Calculated properties

Formula & Case & Theory & Remark & Result \\
\hline
hydroxyl-terminated monoclinic HfO$_2$ ($\bar{1}$11) (terminal OH: 2.3 nm⁻², bridging OH: 2.3 nm⁻², H$_2$O: 2.3 nm⁻²) & surface O atom (bonded to Hf, and to Si of the adsorbate; accepting an H bond from O; 0.3 Å below the adsorbate-free surface's top heavy atom) beside the adsorbed product of the step O-H* + SiH2(NEt2)2 → O-SiH2(NEt2)* + HNEt2, coverage 0.76 per nm² & HSE06 ΔSCF on r²SCAN+rVV10 geometries & its lab check passed, but had no case like this; the product may have lower forms & O 1s binding energy (referenced to the vacuum level of the adsorbate-free surface, calibrated to one measured line) 535.51 eV; XPS chemical shift of O 1s from the substrate component 0.78 eV \\
otherwise H-covered Si(110) & band of the Si-H stretch of SiH bonded to Ge and two Si (one mode per cell) beside the reacting site before the step Si2H6(g) → Si2H5* + H* (at two bonded surface atoms (bare Si and bare Ge)), 1.3 nm² cell & r²SCAN+rVV10 & - & mean bond distance of the stretching bonds 1.497 angstrom; longitudinal interatomic force constant (Cartesian IFC) of the bond 15.6 eV/Å² \\
thermal MoCl$_5$–Si$_2$Cl$_6$–H$_2$ ABC ALD cycle for MoSi$_2$ on the Mo/Si-terminated (110) face of tetragonal MoSi$_2$ & doses: 10 Pa for 2 s then 100 Pa for 10 s then 100 Pa for 10 s, with 5 s purges & a mean-field microkinetic model on rev-vdW-DF2 (worse than guessing on published processes) & this model missed its lab check; some by-products' volatility is assumed; by-products leave only because the model's crowding weakens their binding; self-limited growth; the amount may depend on the film's assumed reach & net Mo deposition per ALD cycle at 300 °C 0.51 atoms/nm²; net Si deposition per ALD cycle at 300 °C 1.0 atoms/nm²; net Mo deposition per ALD cycle at 400 °C 3.7 atoms/nm²; net Si deposition per ALD cycle at 400 °C 7.5 atoms/nm² \\
clean (001)-oriented C54 TiSi$_2$ surface & Cl atom (bonded to P; one of 3 alike) of intact adsorbed PCl3, coverage 0.64 per nm² & r²SCAN ΔSCF on r²SCAN+rVV10 geometries & its lab check passed, but had no case like this; the thin slab distorts; the surface is metastable, as it has a lower form; at best metastable, as a reacted form is lower & Cl 2p3/2 BE (vs. E$_F$, one-point calibration to experiment) 199.27 eV \\